{"formula": "AgTa2O6", "sg": "P4/mmm", "xc": "r²SCAN", "ratio of absorption cross-section to particle volume for a small sphere suspended in water at wavelengths of 400 to 700 nm [μm²/μm³]": 2.9, "ratio of absorption cross-section to particle volume for a small sphere suspended in water at wavelengths of 700 to 1350 nm [μm²/μm³]": 6.4}
{"formula": "LaPd6Al4", "sg": "P-6m2", "xc": "r²SCAN", "ratio of absorption cross-section to particle volume for a small sphere suspended in water at wavelengths of 400 to 700 nm [μm²/μm³]": 20, "ratio of absorption cross-section to particle volume for a small sphere suspended in water at wavelengths of 700 to 1350 nm [μm²/μm³]": 5.5}
{"formula": "CuAg5", "sg": "C2/m", "xc": "r²SCAN", "ratio of absorption cross-section to particle volume for a small sphere suspended in water at wavelengths of 400 to 700 nm [μm²/μm³]": 43, "ratio of absorption cross-section to particle volume for a small sphere suspended in water at wavelengths of 700 to 1350 nm [μm²/μm³]": 0.43}
{"formula": "Bi2PtO4", "sg": "P4/ncc", "xc": "r²SCAN", "ratio of absorption cross-section to particle volume for a small sphere suspended in water at wavelengths of 400 to 700 nm [μm²/μm³]": 4.8, "ratio of absorption cross-section to particle volume for a small sphere suspended in water at wavelengths of 700 to 1350 nm [μm²/μm³]": 4.7}
{"formula": "Ti3ZnCN", "sg": "P-3m1", "xc": "r²SCAN", "ratio of absorption cross-section to particle volume for a small sphere suspended in water at wavelengths of 400 to 700 nm [μm²/μm³]": 16, "ratio of absorption cross-section to particle volume for a small sphere suspended in water at wavelengths of 700 to 1350 nm [μm²/μm³]": 5.7}
{"formula": "Zr6MoAu", "sg": "I4/mmm", "xc": "r²SCAN", "ratio of absorption cross-section to particle volume for a small sphere suspended in water at wavelengths of 400 to 700 nm [μm²/μm³]": 13, "ratio of absorption cross-section to particle volume for a small sphere suspended in water at wavelengths of 700 to 1350 nm [μm²/μm³]": 4.2}
{"formula": "Y2Pt9Ge", "sg": "P4/mmm", "xc": "r²SCAN", "ratio of absorption cross-section to particle volume for a small sphere suspended in water at wavelengths of 400 to 700 nm [μm²/μm³]": 9.6, "ratio of absorption cross-section to particle volume for a small sphere suspended in water at wavelengths of 700 to 1350 nm [μm²/μm³]": 4.1}
{"formula": "MoAlSi", "sg": "Fdd2", "xc": "r²SCAN", "ratio of absorption cross-section to particle volume for a small sphere suspended in water at wavelengths of 400 to 700 nm [μm²/μm³]": 9.4, "ratio of absorption cross-section to particle volume for a small sphere suspended in water at wavelengths of 700 to 1350 nm [μm²/μm³]": 2.2}
{"formula": "RhPd3As2", "sg": "Ibam", "xc": "r²SCAN", "ratio of absorption cross-section to particle volume for a small sphere suspended in water at wavelengths of 400 to 700 nm [μm²/μm³]": 15, "ratio of absorption cross-section to particle volume for a small sphere suspended in water at wavelengths of 700 to 1350 nm [μm²/μm³]": 5.1}
{"formula": "Mg3Pt12Si", "sg": "P4/mmm", "xc": "r²SCAN", "ratio of absorption cross-section to particle volume for a small sphere suspended in water at wavelengths of 400 to 700 nm [μm²/μm³]": 12, "ratio of absorption cross-section to particle volume for a small sphere suspended in water at wavelengths of 700 to 1350 nm [μm²/μm³]": 4.4}
{"formula": "MoRh2Pt", "sg": "Ama2", "xc": "r²SCAN", "ratio of absorption cross-section to particle volume for a small sphere suspended in water at wavelengths of 400 to 700 nm [μm²/μm³]": 5.7, "ratio of absorption cross-section to particle volume for a small sphere suspended in water at wavelengths of 700 to 1350 nm [μm²/μm³]": 2.6}
{"formula": "CuAu3Al2", "sg": "Imma", "xc": "r²SCAN", "ratio of absorption cross-section to particle volume for a small sphere suspended in water at wavelengths of 400 to 700 nm [μm²/μm³]": 15, "ratio of absorption cross-section to particle volume for a small sphere suspended in water at wavelengths of 700 to 1350 nm [μm²/μm³]": 3.6}
{"formula": "Y2TeS", "sg": "R3m", "xc": "r²SCAN+rVV10", "ratio of absorption cross-section to particle volume for a small sphere suspended in water at wavelengths of 400 to 700 nm [μm²/μm³]": 23, "ratio of absorption cross-section to particle volume for a small sphere suspended in water at wavelengths of 700 to 1350 nm [μm²/μm³]": 7.4}
{"formula": "Sr2Pd4Bi3Sb", "sg": "P-4m2", "xc": "r²SCAN+rVV10", "ratio of absorption cross-section to particle volume for a small sphere suspended in water at wavelengths of 400 to 700 nm [μm²/μm³]": 27, "ratio of absorption cross-section to particle volume for a small sphere suspended in water at wavelengths of 700 to 1350 nm [μm²/μm³]": 6.1}
{"formula": "HfPd9Al2", "sg": "P4/mmm", "xc": "r²SCAN", "ratio of absorption cross-section to particle volume for a small sphere suspended in water at wavelengths of 400 to 700 nm [μm²/μm³]": 12, "ratio of absorption cross-section to particle volume for a small sphere suspended in water at wavelengths of 700 to 1350 nm [μm²/μm³]": 4.6}
{"formula": "TiRuC", "sg": "P-62m", "xc": "r²SCAN", "ratio of absorption cross-section to particle volume for a small sphere suspended in water at wavelengths of 400 to 700 nm [μm²/μm³]": 7.2, "ratio of absorption cross-section to particle volume for a small sphere suspended in water at wavelengths of 700 to 1350 nm [μm²/μm³]": 3.9}
{"formula": "NbNi4Al", "sg": "C2/m", "xc": "r²SCAN", "ratio of absorption cross-section to particle volume for a small sphere suspended in water at wavelengths of 400 to 700 nm [μm²/μm³]": 9.1, "ratio of absorption cross-section to particle volume for a small sphere suspended in water at wavelengths of 700 to 1350 nm [μm²/μm³]": 6.0}
{"formula": "Sr3Pt2Sb4", "sg": "C2/m", "xc": "r²SCAN+rVV10", "ratio of absorption cross-section to particle volume for a small sphere suspended in water at wavelengths of 400 to 700 nm [μm²/μm³]": 15, "ratio of absorption cross-section to particle volume for a small sphere suspended in water at wavelengths of 700 to 1350 nm [μm²/μm³]": 7.3}
{"formula": "Sr3PdIn3Sn2", "sg": "P-62m", "xc": "r²SCAN", "ratio of absorption cross-section to particle volume for a small sphere suspended in water at wavelengths of 400 to 700 nm [μm²/μm³]": 17, "ratio of absorption cross-section to particle volume for a small sphere suspended in water at wavelengths of 700 to 1350 nm [μm²/μm³]": 4.7}
{"formula": "ordered SrCu2Sb1.5As0.5", "sg": "P-4m2", "xc": "r²SCAN", "ratio of absorption cross-section to particle volume for a small sphere suspended in water at wavelengths of 400 to 700 nm [μm²/μm³]": 13, "ratio of absorption cross-section to particle volume for a small sphere suspended in water at wavelengths of 700 to 1350 nm [μm²/μm³]": 11}
{"formula": "ErMn2", "sg": "P6_3/mmc", "xc": "r²SCAN", "ratio of absorption cross-section to particle volume for a small sphere suspended in water at wavelengths of 400 to 700 nm [μm²/μm³]": 19, "ratio of absorption cross-section to particle volume for a small sphere suspended in water at wavelengths of 700 to 1350 nm [μm²/μm³]": 5.3}
{"formula": "Zr2Al3", "sg": "Fdd2", "xc": "r²SCAN", "ratio of absorption cross-section to particle volume for a small sphere suspended in water at wavelengths of 400 to 700 nm [μm²/μm³]": 14, "ratio of absorption cross-section to particle volume for a small sphere suspended in water at wavelengths of 700 to 1350 nm [μm²/μm³]": 5.0}
{"formula": "Li2ZrAs2", "sg": "P-3m1", "xc": "r²SCAN", "ratio of absorption cross-section to particle volume for a small sphere suspended in water at wavelengths of 400 to 700 nm [μm²/μm³]": 16, "ratio of absorption cross-section to particle volume for a small sphere suspended in water at wavelengths of 700 to 1350 nm [μm²/μm³]": 3.7}
{"formula": "ordered SrIn0.25Ga0.75", "sg": "Pmm2", "xc": "r²SCAN", "ratio of absorption cross-section to particle volume for a small sphere suspended in water at wavelengths of 400 to 700 nm [μm²/μm³]": 24, "ratio of absorption cross-section to particle volume for a small sphere suspended in water at wavelengths of 700 to 1350 nm [μm²/μm³]": 8.3}
{"formula": "La4Rh3", "sg": "R-3m", "xc": "r²SCAN", "ratio of absorption cross-section to particle volume for a small sphere suspended in water at wavelengths of 400 to 700 nm [μm²/μm³]": 14, "ratio of absorption cross-section to particle volume for a small sphere suspended in water at wavelengths of 700 to 1350 nm [μm²/μm³]": 5.7}
{"formula": "MgPd6Al", "sg": "P4/mmm", "xc": "r²SCAN", "ratio of absorption cross-section to particle volume for a small sphere suspended in water at wavelengths of 400 to 700 nm [μm²/μm³]": 16, "ratio of absorption cross-section to particle volume for a small sphere suspended in water at wavelengths of 700 to 1350 nm [μm²/μm³]": 5.4}
{"formula": "PdPt2Ag4", "sg": "R-3m", "xc": "r²SCAN", "ratio of absorption cross-section to particle volume for a small sphere suspended in water at wavelengths of 400 to 700 nm [μm²/μm³]": 22, "ratio of absorption cross-section to particle volume for a small sphere suspended in water at wavelengths of 700 to 1350 nm [μm²/μm³]": 4.3}
{"formula": "BaMgPd2", "sg": "R-3m", "xc": "r²SCAN", "ratio of absorption cross-section to particle volume for a small sphere suspended in water at wavelengths of 400 to 700 nm [μm²/μm³]": 26, "ratio of absorption cross-section to particle volume for a small sphere suspended in water at wavelengths of 700 to 1350 nm [μm²/μm³]": 8.7}
{"formula": "Zr6RuGe2", "sg": "P-62m", "xc": "r²SCAN", "ratio of absorption cross-section to particle volume for a small sphere suspended in water at wavelengths of 400 to 700 nm [μm²/μm³]": 15, "ratio of absorption cross-section to particle volume for a small sphere suspended in water at wavelengths of 700 to 1350 nm [μm²/μm³]": 5.0}
{"formula": "ZrIr", "sg": "Pm-3m", "xc": "r²SCAN", "ratio of absorption cross-section to particle volume for a small sphere suspended in water at wavelengths of 400 to 700 nm [μm²/μm³]": 18, "ratio of absorption cross-section to particle volume for a small sphere suspended in water at wavelengths of 700 to 1350 nm [μm²/μm³]": 4.5}
{"formula": "TaIrZn", "sg": "Cmcm", "xc": "r²SCAN", "ratio of absorption cross-section to particle volume for a small sphere suspended in water at wavelengths of 400 to 700 nm [μm²/μm³]": 11, "ratio of absorption cross-section to particle volume for a small sphere suspended in water at wavelengths of 700 to 1350 nm [μm²/μm³]": 5.2}
{"formula": "V4GeC2", "sg": "R-3m", "xc": "r²SCAN", "ratio of absorption cross-section to particle volume for a small sphere suspended in water at wavelengths of 400 to 700 nm [μm²/μm³]": 12, "ratio of absorption cross-section to particle volume for a small sphere suspended in water at wavelengths of 700 to 1350 nm [μm²/μm³]": 3.7}